Calculated properties

We ran r2SCAN+SOC on Mn₃RhP₂ (Pmc2₁) and found that its orbital moments (spins along c, Rh) is 0.018 μB.
We ran DFT-r2SCAN on the 189Os nuclear gamma resonance (NGR) spectrum of Cs₂Tl₃OsO₆ (C2/m) and found that its quadrupole coupling (Os) is 11.06 mm/s, its field gradient Vzz (Os) is 15.5 ×10²¹ V/m² and its field gradient's asymmetry (Os) is 0.79.
When Ti3Fe8Al (P3m1) is calculated with r2SCAN+SOC, the orbital moments (spins along c, Al) is -0.002 μB and the orbital moments (spins along a, Al) is -0.002 μB.
When sodium electro-sodalite (Na₄Al₃Si₃O₁₂) is calculated with DFT-HSE06, the calculated least direct gap is 1.09 eV.
When Cu₃ZnF₈ (P1) is calculated with DFT-r2SCAN, the net magnetic moment is 0.00 μB per atom.
When Ba₃GeO₄ (Pmn2₁) is calculated with DFT-r2SCAN, the calculated non-polar reference's band gap is 2.26 eV.
We ran DFT-r2SCAN on the 197Au nuclear gamma resonance (NGR) spectrum of GdAu₂ (I4/mmm) and found that its quadrupole splitting (Au) is -1.00 mm/s, its field gradient Vzz (Au) is -9.45 ×10²¹ V/m² and its field gradient's asymmetry (Au) is 0.08.
When SmMgTl (P-62m) is calculated with DFT-r2SCAN, the formation energy is -0.47 eV per atom.
When the 193Ir Mössbauer spectrum of Sr2IrAu3Ge4 (P-4m2) is calculated with DFT-r2SCAN, the quadrupole splitting (Ir) is -0.61 mm/s, the field gradient Vzz (Ir) is -3.98 ×10²¹ V/m² and the field gradient's asymmetry (Ir) is 0.00.
We ran DFT-r2SCAN on Pd₂PtAl (I4/mcm) and found that its field gradient Vzz (Pt) is -12.0 ×10²¹ V/m² and its field gradient's asymmetry (Pt) is 0.00.
We ran DFT-r2SCAN on Sr₂CaZn (P4mm) and found that its net magnetic moment is 0.01 μB per atom.
When ScZr₂Co₃ (P4/mmm) is calculated with r2SCAN+SOC, the orbital moments (spins along c, Sc) is -0.008 μB, the orbital moments (spins along c, Zr) is -0.015 μB, the orbital moments (spins along a, Sc) is -0.010 μB and the orbital moments (spins along a, Zr) is -0.013 μB.
When the CoIn₂/ZnO(10-10) metal-semiconductor junction is calculated with DFT-r2SCAN, the interface energy is 0.81 J/m².
When SrZnAsF (P4/nmm) is calculated with GW (G0W0@r2SCAN), the calculated least direct gap is 1.86 eV.
We ran HSE06+SOC on Ag3SbSe4 (I-42m) and found that its undoped Seebeck coefficient (300 K) is -583 μV/K, its undoped Seebeck coefficient (600 K) is -274 μV/K and its undoped Seebeck coefficient (900 K) is -171 μV/K.
When hole-type charge carriers in TiGeTe₆ (C2/m) is calculated with r2SCAN+SOC (remark: The undoped crystal's own electrons and holes change the coefficient by 10 μV/K or more up to 10¹⁹ per cm³ at 600 K and up to 10²⁰ at 900 K, and the second set's often at heavier doping and lower temperature too. Those values, of which some even have their sign reversed, hang on the gap, and on giving electrons and holes the same relaxation time. r2SCAN usually makes a gap too narrow. HSE06 gives these bands a gap of 0.48 eV), the Seebeck coefficient at 600 K (doping 1e+18 per cm³) is 13 μV/K.